{"formula": "tetragonal K2SbNbO6", "sg": "P4/mmm, tetragonal", "xc": "PBEsol", "calculated bandgap [eV]": 0.6}